clean C54-TiSi2(001) slab, surface Si atom (bonded to 4 Ti and Si, and to Zr of the adsorbate; 0.1 Å below the adsorbate-free surface's top heavy atom) beside intact adsorbed ZrCp(NMe2)3, adsorbate coverage of 0.64 per nm² by r2SCAN on r2SCAN+rVV10 geometries (remark: the thin slab distorts; the surface is metastable, as it has a lower form; at best metastable, as a reacted form is lower) -> ground-state q_Bader(Si) -0.82 e, atoms-in-molecules (AIM) charge on Si with the core vacancy present and its charge counted -1.26 e
clean p(2×2)-reconstructed Si0.5Ge0.5(100) surface with asymmetric dimers, surface Si atom (bonded to Si and 2 Ge, and to N of the adsorbate; 0.5 Å below the adsorbate-free surface's top heavy atom) beside intact adsorbed trisilylamine, adsorbate coverage of 0.82 per nm² by r2SCAN on r2SCAN+rVV10 geometries (remark: one random arrangement of the alloy; at best metastable, as a reacted form is lower) -> ground-state q_Bader(Si) 0.45 e, atoms-in-molecules (AIM) charge on Si with the core vacancy present and its charge counted -0.23 e